Calculated properties

Q: What does rev-vdW-DF2 give for Mo(CH2CHCH2)* → Mo(CH2CCH2)* + H* on Mo(321) (remark: this method missed its lab check)?
A: The activation energy from the adsorbed reactant is 0.75 eV.

Task: estimate the optB88-vdW//rev-vdW-DF2 result for the dissociation of adsorbed NH2 into adsorbed NH and H on Mo/Si-terminated tetragonal MoSi2(110) (remark: the same calculation in rev-vdW-DF2 missed its lab check; a much lower path may exist).
Answer: activation energy from the adsorbed reactant 1.20 eV

Q: What does r2SCAN+rVV10//rev-vdW-DF2 give for the reaction Ru(C2H5)Cp(CO)2* → RuCp(CO)2* + C2H5* on Ru(0001) precovered with 3.8 NH per nm² (1.59 nm² cell) (remark: the same calculation in rev-vdW-DF2 missed its lab check on clean surfaces' barriers)?
A: The activation energy from the adsorbed reactant is 0.71 eV, the Ea,app (from the gas-phase reactant) is -2.05 eV and the change in transition-state energy from the clean surface, with both energies relative to the gas is 0.87 eV.

Q: What does rev-vdW-DF2 give for decomposition of surface-bound BHOC(CH3)(CHC(CH3)(O)) to adsorbed acetylacetonate and adsorbed BH on rhodium (211) (acac: acetylacetonate) (remark: this method missed its lab check; a bond is so stretched that an adsorbate may be little more than its pieces; further bonds break past the saddle)?
A: The activation energy from the adsorbed reactant is 0.51 eV.

Q: What does rev-vdW-DF2 give for the reaction cyclo[CCCH2CHCCHCH2CH]* → cyclo[CCCH2CHCCCH2CH]* + H* on Ir(111) (remark: this method missed its lab check)?
A: The activation energy from the adsorbed reactant is 0.61 eV.

Q: What does optB88-vdW//rev-vdW-DF2 give for *CH3Cl → *CH3 + *Cl on NbSi2(10-12) (Si-terminated) (remark: the same calculation in rev-vdW-DF2 missed its lab check)?
A: The activation energy from the adsorbed reactant is 0.63 eV and the Ea,app (from the gas-phase reactant) is 0.20 eV.

Q: What does RPBE//rev-vdW-DF2 give for the surface reaction SiCl2F_ads → SiClF_ads + Cl_ads on CoSi(100), Co/Si termination (remark: the top lies below the separated reactants or products)?
A: The activation energy from the adsorbed reactant is 0.11 eV.

Task: estimate the r2SCAN+rVV10//rev-vdW-DF2 result for CH3NH2(a) → CH3(a) + NH2(a), NiAl(110), Al/Ni termination (remark: the same calculation in rev-vdW-DF2 missed its lab check).
Answer: activation energy from the adsorbed reactant 2.12 eV and Ea,app (from the gas-phase reactant) 0.92 eV

Task: estimate the optB88-vdW//rev-vdW-DF2 result for *AlHI → *AlI + *H on Al3Ti(110) (Al-terminated) (remark: the same calculation in rev-vdW-DF2 missed its lab check).
Answer: activation energy from the adsorbed reactant 0.38 eV

Q: What does rev-vdW-DF2 give for *CH3CH(CH3)N → *CH3C(CH3)N + *H on NiSi2(111) (Si-terminated) (remark: this method missed its lab check)?
A: The activation energy from the adsorbed reactant is 0.57 eV.